{"compound": "tetragonal Sr₃W₂N₆", "space_group": "I4/mmm, #139", "method": "r²SCAN+rVV10", "magnetic moment [μB/atom]": 0.00}
{"compound": "orthorhombic Ag₂ZnGaF₇", "space_group": "Imma, #74", "method": "HSE06", "computed band gap [eV]": 3.53}
{"compound": "rhombohedral Fe₆AlGe", "space_group": "R-3m, #166", "system": "(10-10) surface plane", "method": "r²SCAN", "work function φ [eV]": 4.30}
{"compound": "orthorhombic Ca₃AlAs₃", "space_group": "Pnma, #62", "method": "r²SCAN", "lowest antisite pair formation energy [eV]": 1.94}
{"compound": "orthorhombic Sc₆Cu₂Al", "space_group": "Immm, #71", "method": "r²SCAN+rVV10", "remark": "the magnetic order is undecided", "magnetic moment [μB/atom]": 0.05}
{"compound": "orthorhombic BaPd₂Ga", "space_group": "Pmmn, #59", "system": "(001) surface plane", "method": "r²SCAN+rVV10", "surface energy γ [J m-2]": 0.66}
{"compound": "ScHf3Si4", "space_group": "Pmm2", "method": "r²SCAN+rVV10", "bulk modulus K [GPa]": 149}
{"compound": "Ta2V2C3", "space_group": "R-3m", "system": "face: (0 0 1)", "method": "r²SCAN", "γ_(001) for the most stable termination [J m-2]": 2.26, "Φ_(001) (most stable termination) [eV]": 4.41}
{"compound": "trigonal Hg₃GeO₂F₆", "space_group": "P-3m1, #164", "system": "(10-11) surface plane", "method": "HSE06, as a correction to r²SCAN+rVV10", "HSE06 ionisation potential (IP) for the lowest-energy facet [eV]": 8.90, "EA (HSE06) [eV]": 5.39}
{"compound": "tetragonal MgZnSnO₄", "space_group": "P4₁22, #91", "method": "r²SCAN", "surface energy weighted by Wulff facet area fractions [J m-2]": 1.46, "particle flatness (Wulff model)": 1.02, "elongation ratio of the Wulff shape": 1, "formation energy E_f of 5 nm NPs [eV atom⁻¹]": -1.998}
{"compound": "tetragonal Zr₂AlSi₂", "space_group": "P4/mbm, #127", "system": "(211) surface plane", "method": "r²SCAN", "work function φ [eV]": 4.18}
{"compound": "hexagonal ordered Sc₁.₅Ga₀.₅N", "space_group": "P6₃/mmc, #194", "system": "(20-21) surface plane", "method": "LDA", "surface energy γ [J m-2]": 1.68}